DFT results

RhHgRbCl$_6$ [P312, #149] was studied in r2SCAN+rVV10, where its mean net atomic charge of Rb from Bader analysis equals 0.89 e, its mean net atomic charge of Hg from Bader analysis equals 0.93 e, its mean net atomic charge of Rh from Bader analysis equals 1.05 e and its mean net atomic charge of Cl from Bader analysis equals -0.48 e.
Within r2SCAN+rVV10, C$_4$H$_6$FN$_3$Zn [I-42d, #122] is found to have a mean net atomic charge of Zn from Bader analysis of 1.37 e, a mean net atomic charge of C from Bader analysis of 0.53 e, a mean net atomic charge of N from Bader analysis of -1.01 e, a mean net atomic charge of H from Bader analysis of 0.05 e and a mean net atomic charge of F from Bader analysis of -0.79 e.
MnGa2Se4 [I-4] was studied in r2SCAN meta-GGA, where its mean net atomic charge of Mn from Bader analysis equals 1.13 e, its mean net atomic charge of Ga from Bader analysis equals 1.08 e and its mean net atomic charge of Se from Bader analysis equals -0.82 e.
beta-V$_2$Cu$_2$O$_7$ was studied in r2SCAN+U, where its mean net atomic charge of Cu from Bader analysis equals 1.32 e, its mean net atomic charge of V from Bader analysis equals 2.31 e and its mean net atomic charge of O from Bader analysis equals -1.04 e.
Within r2SCAN+U, Cr$_2$BiYO$_8$ [F222, #22] is found to have a mean net atomic charge of Y from Bader analysis of 2.32 e, a mean net atomic charge of Bi from Bader analysis of 2.15 e, a mean net atomic charge of Cr from Bader analysis of 2.10 e and a mean net atomic charge of O from Bader analysis of -1.08 e.
Ti4Ru3Ir [Pmmm] was studied in r2SCAN meta-GGA, where its mean net atomic charge of Ti from Bader analysis equals 1.48 e, its mean net atomic charge of Ru from Bader analysis equals -1.37 e and its mean net atomic charge of Ir from Bader analysis equals -1.78 e.
Within r2SCAN meta-GGA, GeSiON2 [P21] is found to have a mean net atomic charge of Ge from Bader analysis of 2.31 e, a mean net atomic charge of Si from Bader analysis of 3.25 e, a mean net atomic charge of O from Bader analysis of -1.51 e and a mean net atomic charge of N from Bader analysis of -2.02 e.
Zn$_2$PtHf [Cmcm, #63] was studied in r2SCAN meta-GGA, where its mean net atomic charge of Hf from Bader analysis equals 1.72 e, its mean net atomic charge of Pt from Bader analysis equals -1.67 e and its mean net atomic charge of Zn from Bader analysis equals -0.02 e.
OsRb$_2$Cs$_3$O$_6$ [C2/m, #12] was studied in r2SCAN meta-GGA, where its mean net atomic charge of Cs from Bader analysis equals 0.83 e, its mean net atomic charge of Rb from Bader analysis equals 0.84 e, its mean net atomic charge of Os from Bader analysis equals 2.71 e and its mean net atomic charge of O from Bader analysis equals -1.15 e.
Within r2SCAN meta-GGA, ReK$_4$CsO$_6$ [C2/m, #12] is found to have a mean net atomic charge of Cs from Bader analysis of 0.83 e, a mean net atomic charge of K from Bader analysis of 0.83 e, a mean net atomic charge of Re from Bader analysis of 3.07 e and a mean net atomic charge of O from Bader analysis of -1.21 e.
AgCu2SbTe4 [I-42m] was studied in r2SCAN+rVV10, where its mean net atomic charge of Ag from Bader analysis equals 0.11 e, its mean net atomic charge of Cu from Bader analysis equals 0.21 e, its mean net atomic charge of Sb from Bader analysis equals 0.50 e and its mean net atomic charge of Te from Bader analysis equals -0.26 e.
Within r2SCAN meta-GGA, Ba2Ni3Al9 [C2/c] is found to have a mean net atomic charge of Ba from Bader analysis of 0.89 e, a mean net atomic charge of Ni from Bader analysis of -1.93 e and a mean net atomic charge of Al from Bader analysis of 0.45 e.
Within r2SCAN meta-GGA, ZnBa$_2$TeO$_6$ [R-3m, #166] is found to have a mean net atomic charge of Ba from Bader analysis of 1.62 e, a mean net atomic charge of Zn from Bader analysis of 1.37 e, a mean net atomic charge of Te from Bader analysis of 3.39 e and a mean net atomic charge of O from Bader analysis of -1.34 e.
6R-PbI$_2$ [R-3m, #166] was studied in r2SCAN+rVV10, where its mean net atomic charge of Pb from Bader analysis equals 1.00 e and its mean net atomic charge of I from Bader analysis equals -0.50 e.
Within r2SCAN meta-GGA, Hf3CoAl3Si2 [P-62m] is found to have a mean net atomic charge of Hf from Bader analysis of 1.39 e, a mean net atomic charge of Co from Bader analysis of -3.47 e, a mean net atomic charge of Al from Bader analysis of 1.45 e and a mean net atomic charge of Si from Bader analysis of -2.52 e.
RhRuMnNb [F-43m, #216] was studied in r2SCAN meta-GGA, where its mean net atomic charge of Nb from Bader analysis equals 1.33 e, its mean net atomic charge of Mn from Bader analysis equals 0.69 e, its mean net atomic charge of Ru from Bader analysis equals -0.96 e and its mean net atomic charge of Rh from Bader analysis equals -1.06 e.